Calculated properties

Formula	Symmetry	Case	Theory	Remark	Result	measured
LaCu3Ge2	#194	(10-10)-oriented surface, 10.6 Å thick	LDA	doubtful: it includes the strain energy of another functional's geometry	surface energy 1.6 J/m²	-
ordered Hg0.4Zn0.6Se	#8	Cl on the Se site (Cl(Se)) (site 2 of 5), on 1 of 15 sublattice sites	r²SCAN	-	lattice constant a 13.87 Å; lattice constant b 4.119 Å; lattice constant c 10.28 Å; mean distance from the doped site to its 4 nearest neighbours 2.753 Å; change in volume per atom 1.433 %	-
HfSn3S7Se	#8	Sb on the S site (Sb(S)) (site 5 of 7), on 1 of 14 sublattice sites	BEEF-vdW	doubtful: it includes the strain energy of another functional's geometry	substitution energy 1.8 eV	-
ordered In0.25Al0.75P0.25As0.75	#156	(11-20)-oriented surface, 6.1 Å thick	HSE06	-	computed band gap 1.6 eV	-
zinc orthosilicate-II	-	H on the O site (H(O)), on 1 of 16 sublattice sites	HSE06	-	substitution energy 5.8 eV	-
LaY2Sc2	-	(101) film, about 12 Å thick (on the ordered crystal's own axes), with Lu for the outermost Sc	PBEsol	-	work function 3.1 eV	-
zirconium(IV) oxide	#12	(010)-oriented surface, 11.8 Å thick	HSE06	-	surface energy 1.4 J/m²	ZrO2 (amorphous): mean surface energy = 0.7 J/m² (surface enthalpy, derived from experimental data)
CeAl2Ge2	#164	(11-20)-oriented surface, 8.5 Å thick	PBEsol	-	density of states within about 0.2 eV of the Fermi level 1.834 states/eV per atom; largest spin moment on one atom 0.887 μB	-
UPt3	P63/mmc	(0001) surface, 9.9 Å film	r²SCAN	-	density of states within about 0.2 eV of the Fermi level 0.846 states/eV per atom; spin polarisation near the Fermi level 72.37 %; largest spin moment on one atom 2.112 μB	-
Ge2Si5	#12	(100)-oriented surface, 15.7 Å film with H-terminated surfaces	PBEsol	-	ionization potential 4.6 eV	-
ordered Ca4As2.5P0.5	#82	neutral As interstitial (As(i)), 28-atom supercell, referenced to the pure elements	PBEsol	-	formation energy 0.3 eV	-
Cs2BiCl5	#107	neutral Cl interstitial (Cl(i)), supercell of 32 atoms	r²SCAN	-	computed widest gap near the Fermi level 3.176 eV; computed gap between filled and empty levels 0.335 eV	-